DFT results

compound, case, functional, remark, s-channel spin population in the atom's projector augmented-wave sphere [electrons], spin-up minus spin-down p occupancy of the atom's PAW sphere [electrons], d spin density integrated over the atom's PAW sphere [electrons]
non-crystalline InGaZnO4, "In atom (neighbours O at 2.13, 2.14, 2.19, 2.27, 2.30 and 2.34 Å; nearest metal Zn at 3.09 Å; 4.17 Å from the defect) at interstitial H (charge 0; as H on metal; nearest metals Zn at 1.6 Å, In at 2.0 Å, Zn at 2.5 Å, Zn at 2.7 Å and Ga at 3.0 Å)", r²SCAN, a learned potential made the glass; the structure isn't a minimum in HSE06; this form is never the stable one in HSE06, -0.001, -0.001, 0.000